Simulation summary

Crystal  Space group  Case  Method  Remark  Result
Cu  Fm3̄m, No. 225  selenium at a substitutional copper site at the extrinsic stacking fault on the (111) plane  r2SCAN  this method missed its lab check  change in the fault energy per 1% of sites (estimated for a dilute random solution) -14.6 mJ/m²
substrate-free HfO₂ film with a thickness of 6 cation layers, cut parallel to the (001) plane of the polar Pca21 crystal  -  1 Si_Hf per 1×2 surface cell (52 Å²) in cation layer 1 from the P+ surface, 2 × (OH⁻ on P+, H⁺ on P−) adsorbed per cell, polar axis ∥ [001]  r2SCAN on r2SCAN+rVV10 geometries  not checked against measurements  solution energy (taking up α-cristobalite and giving off monoclinic HfO2) 0.161 eV per Si
surface reaction SiClF₃(a) → SiF₃(a) + Cl(a) on the Si termination of hexagonal MoSi₂(101̄1)  -  -  harmonic transition-state theory on rev-vdW-DF2  this method missed its lab check on barriers  log10 of the forward rate constant in s⁻¹ (200 °C) 4.6; log10 of the forward rate constant in s⁻¹ (300 °C) 5.9; log10 of the forward rate constant in s⁻¹ (400 °C) 6.8; log10 of the backward rate constant in s⁻¹ (300 °C, per site at unit coverages) -0.7; log10 of the reaction probability per collision from the gas (300 °C) -7.6
reaction Co(Me-amd)* + H* → Co* + HMe-amd* on Co(0001)  -  HMe-amd: N,N'-dimethylacetamidine, Me-amd: N,N'-dimethylacetamidinate  r2SCAN+rVV10//rev-vdW-DF2  this method puts whole depositions too far uphill  reaction energy (each species adsorbed separately) 0.46 eV